orthorhombic intermetallic Sc₅TiIn₆ in Immm, orthorhombic by r2SCAN → average QTAIM atomic volume of Sc 13.5 Å³, average QTAIM atomic volume of Ti 16.0 Å³, average QTAIM atomic volume of In 29.6 Å³
tetragonal radium lead oxide (Ra₂PbO₄) in I4/mmm, tetragonal by r2SCAN → formation energy -2.12 eV atom⁻¹
monoclinic copper uranium iodide (CuUI₆) in C2, monoclinic by r2SCAN+rVV10 → average electron effective mass 9.40 m₀
hexagonal Ba₂Mg₂As₂O in P6₃/mmc, hexagonal by r2SCAN+rVV10 → mean net atomic charge of Ba from Bader analysis 1.36 e, mean net atomic charge of Mg from Bader analysis 1.60 e, mean net atomic charge of As from Bader analysis -2.15 e, mean net atomic charge of O from Bader analysis -1.62 e
TaW3Mo8 in Cmmm by r2SCAN → imaginary part of the interband dielectric function at 3 eV 24, imaginary part of the interband dielectric function at 5 eV 23
monoclinic C₈H₇N₃O in P2₁/c, monoclinic by r2SCAN+rVV10 → n-type DOS effective mass 11 m₀, effective density of states for electrons at T = 300 K 9.3e+20 cm^-3, energy separation to the next conduction band 0.00 eV, valence-band hole effective mass 5.3 m₀, m_h* (DOS) 8.3 m₀, VB effective density of states at 300 K 6.1e+20 cm^-3
orthorhombic intermetallic YFeGa₂ in Cmmm, orthorhombic by r2SCAN → maximum spin moment within an atomic sphere 2.42 Bohr magnetons
monoclinic intermetallic Pd₂Au₂In in C2/m, monoclinic by r2SCAN → Au–Au nearest-neighbor distance 2.83 Å, nearest-neighbour Pd–In distance 2.83 Å, nearest-neighbour Au–In distance 2.84 Å, Pd–Pd nearest-neighbor distance 2.85 Å
monoclinic intermetallic Ag₈InGa₂ in C2/m, monoclinic by r2SCAN → number of 4s electrons per gallium atom in filled states 1.4, Ga 4s-band center vs. E_F (occupied states) -6.35 eV, number of 4p electrons per gallium atom in filled states 2.5, Ga 4p-band center vs. E_F (occupied states) -3.49 eV
monoclinic LiMn₂(PO₄)₂ in P2₁, monoclinic by HSE06 → computed min. direct gap 1.17 eV
monoclinic (NH₄)₂C₈O₄F₄ in C2/m, monoclinic by r2SCAN+rVV10 → linear pressure coefficient of E_g -145 meV/GPa, computed volumetric deformation potential of the energy gap 3.64 eV, computed slope of the minimum direct gap vs. ln(V/V_0) 1.00 eV, hydrostatic bulk modulus 25.2 GPa
triclinic C₈H₉N₃O in P1̄, triclinic by HSE06 → computed electronic band gap 2.99 eV
orthorhombic intermetallic Ta₂PtCu in Pmm2, orthorhombic by r2SCAN → intraband plasma frequency 3.34 eV, root-mean-square Fermi velocity 3.29 ×10⁵ m/s, resistivity–mean free path product (ρλ) 16.0 ×10⁻¹⁶ Ω m², smallest principal plasma frequency 2.51 eV, maximum plasma energy ħω_p 3.88 eV, resistivity–mean free path product along the best axis 12.2 ×10⁻¹⁶ Ω m²
cubic intermetallic MgHfNiIr in F4̄3m, cubic by r2SCAN → electronic DOS at the Fermi energy 0.52 per eV per atom
rhombohedral zinc tin antimonide (ZnSn₄Sb₅) in R3m, rhombohedral by r2SCAN+rVV10 → ρλ figure of merit along the worst transport axis 75.9 ×10⁻¹⁶ Ω m²
NH4GdP4O12 in C2/c by r2SCAN → n-type DOS effective mass 50 m₀, effective density of states for electrons at T = 300 K 8.8e+21 cm^-3, gap to the next-higher conduction band in the same spin channel 0.00 eV, energy distance to the bottom of the conduction band of opposite spin 1.18 eV, valence-band hole effective mass 11 m₀, m_h* (DOS) 13 m₀
tetragonal intermetallic Sr₂Rh₃PtSn₄ in P4̄m2, tetragonal by r2SCAN → DOS at the Fermi level (SOC included) 0.72 per eV per atom
tetragonal lithium calcium copper nitride (LiCa₂CuN₂) in P4₂/mnm, tetragonal by r2SCAN → n-type DOS effective mass 2.5 m₀, effective density of states for electrons at T = 300 K 9.9e+19 cm^-3, energy separation to the next conduction band 0.00 eV, valence-band hole effective mass 3.4 m₀, m_h* (DOS) 9.0 m₀, VB effective density of states at 300 K 6.8e+20 cm^-3
GaHf4S8 in R-3m by r2SCAN → width of the photon-energy range with hyperbolic dispersion 0.68 eV, mean ε2 over 800–2500 nm (interband only, no Drude term) 0.52
triclinic magnesium nickel cobalt oxide (MgNiCo₅O₁₂) in P1, triclinic by r2SCAN+U+rVV10 → elastic stiffness C45 -0.1 GPa, elastic stiffness C46 2.8 GPa, elastic stiffness C56 0.2 GPa
Bi2AsS in R-3m by r2SCAN+rVV10 → average QTAIM atomic volume of Bi 25.7 Å³, average QTAIM atomic volume of As 26.1 Å³, average QTAIM atomic volume of S 25.6 Å³
orthorhombic intermetallic SrCoGa₂ in Cmcm, orthorhombic by r2SCAN → ⟨μ_spin(Co)⟩ including induced moments 1.3 Bohr magnetons
tetragonal intermetallic Y₄Mg₅ in I4/mmm, tetragonal by r2SCAN → Y 4d PDOS at E_F (states/eV/Y atom) 0.98
orthorhombic calcium nickel phosphide (Ca₃Ni₂P₃) in Cmcm, orthorhombic by r2SCAN → average QTAIM atomic volume of Ca 13.5 Å³, average QTAIM atomic volume of Ni 15.0 Å³, average QTAIM atomic volume of P 25.0 Å³
monoclinic scandium hafnium zirconium phosphide (ScHfZr₂P₄) in P2/m, monoclinic by r2SCAN → average QTAIM atomic volume of Sc 10.4 Å³, average QTAIM atomic volume of Hf 13.3 Å³, average QTAIM atomic volume of Zr 13.6 Å³, average QTAIM atomic volume of P 24.0 Å³
trigonal indium arsenide (In₂As) in P3̄m1, trigonal by r2SCAN+rVV10 → mean net atomic charge of In from Bader analysis 0.47 e, mean net atomic charge of As from Bader analysis -0.94 e
rhombohedral intermetallic VMn₁₁Ga₂Al₂ in R3̄m, rhombohedral by r2SCAN+SOC → MAE per unit volume -0.097 MJ/m³, magnetocrystalline anisotropy (MCA) -0.012 meV per magnetic atom, spin magnetization 0.81 T
orthorhombic ordered K₀.₆Na₀.₄I in Immm, orthorhombic by r2SCAN+rVV10 shifted to the HSE06 gap → photon energy at which the direct absorption coefficient reaches 1 μm⁻¹ 4.84 eV, computed absorption onset energy minus bandgap 0.04 eV, photon energy at which the direct absorption coefficient reaches 10 μm⁻¹ 5.69 eV, direct-transition absorption coefficient α(589 nm) 0.00 per μm, limiting efficiency of a 0.5-micrometre-thick solar cell based on the direct absorption spectrum 0.0 %
tetragonal thulium chromium oxide (TmCrO₄) in I4₁22, tetragonal by r2SCAN+U → abs(C_Q) for O 2.59 MHz, highest O NQR frequency 0.685 MHz
orthorhombic lithium scandium vanadium oxide (LiScVO₄) in Imma, orthorhombic by r2SCAN+U → V/N 11.0 Å³/atom
La3(SeO3)4F in P63mc by r2SCAN → formation energy -2.21 eV atom⁻¹
ScCoCuAl in F-43m by r2SCAN → number of 3p electrons per aluminum atom in filled states 2.8, Al 3p-band center vs. E_F (occupied states) -3.05 eV